hybrid DFT (HSE06) predicts that ScGaAl2N4 (#156) (ε_[0001] = -1%, uniaxial) has a theoretical energy band gap of 4.16 eV. DFT-PBEsol gives AlSnO3 (#162) (using the AlGeO3 cell parameters) a static relative permittivity of 21.7. DFT-PBEsol predicts that monoclinic CaGe2O5 (under biaxial strain of -1% in the (001) plane) has a lowest optical phonon frequency at Γ (imaginary shown as negative) of 71.92 cm-1, an average electronic part of the relative permittivity of 3.880 and a static refractive index n(0) averaged over directions of 1.970. vdW-DF2 gives Sc2Te2S (#166) a Hill-averaged shear modulus GH of 15.08 GPa, a Hill-averaged Young's modulus of 38.21 GPa, a stiffness matrix element C11 of 73.71 GPa, a stiffness matrix element C12 of 23.18 GPa and a stiffness matrix element C13 of 9.82 GPa. hybrid DFT (HSE06) gives HfZrC2 (#59) (remark: doubtful: it includes the strain energy of another functional's geometry) an enthalpy of formation of -1.03 eV per atom. r2SCANh gives Sr2BaBN3 (#123) an average volume per atom of 19.0 Å3/atom. LDA+SOC predicts that NiAu (#129) has a density of states within about 0.2 eV of the Fermi energy of 1.192 states/eV per atom, a maximum site-projected spin moment of 0.446 μB and a maximum absolute local orbital moment of 0.052 μB. hybrid DFT (HSE06) predicts that Zr3Rh (Pm-3n) has a lowest optical phonon frequency at Γ (imaginary shown as negative) of 52.74 cm-1. DFT-PBEsol predicts that MgTiN2 (#166) (remark: without LO-TO splitting) has a highest Γ-point phonon frequency of 680 cm-1. DSH gives Al2BAs3 (#119) (under biaxial strain of -1.5% in the (001) plane) a theoretical energy band gap of 1.53 eV. DFT (r2SCAN) predicts that CuHf3N4 (#221) has an average volume per atom of 11.1 Å3/atom. DFT (r2SCAN) predicts that In2GaAl3As6 (C222) (on the lattice of In2GaAl3Sb6) has a mean NN distance of 2.698 Å and an average distance from the As site to its 4 nearest neighbors of 2.726 Å. rVV10 gives Bi2Sb2S3Te3 (#166) an enthalpy of formation of -0.29 eV per atom. DFT (r2SCAN) predicts that NdOF (#129) has a maximum site-projected spin moment of 2.900 μB. MACE-MPA-0 (machine-learned potential) predicts that Rh4As4SO3 (#8) has an enthalpy of formation of -0.63 eV per atom. DFT (r2SCAN) gives Li3Cl2At (#44) a maximum distance from Li to its first-shell neighbors of 2.419 Å. LAK gives L12 Mn3Ge (#221) (under biaxial strain of +2% in the (001) plane) an average volume per atom of 16.2 Å3/atom. mBEEF gives half-Heusler TiIrAs an enthalpy of formation of -0.97 eV per atom. r2SCAN+SOC predicts that Ag2TiCl6 (#148) has a hole eff. mass (directional harmonic avg.) of 3.966 m_0. DFT-PBEsol gives Au2PdZn (#123) a lowest optical phonon frequency at Γ (imaginary shown as negative) of 74.77 cm-1. r2SCAN+D3(BJ) gives ZnC4H4Se2S2 (#5) (remark: doubtful: it includes the strain energy of another functional's geometry) a formation energy referenced to the C2 phases of ZnC4H4S4 and ZnC4H4Se4 of 2.49 meV/atom. DFT-PBEsol predicts that CaZrH6 (Fm-3m) has an electron band mass of 1.28 m_0. DFT (r2SCAN) gives In5P4Sb (#44) (under biaxial strain of -3.6% in the (100) plane) a theoretical Eg^dir of 0.729 eV. hybrid DFT (HSE06) gives Ta2O5 (#59) a unit cell dimension a of 3.836 Å, a unit-cell parameter b of 12.99 Å, a length of lattice vector c of 3.868 Å, a crystallographic density Dx of 7.612 g/cm³, a mean NN distance of 1.901 Å and a distance from tantalum to the closest atom in its first coordination shell of 1.859 Å. Measurements on Ta2O5 (rhombic) find a density of 8.2 g/cm³.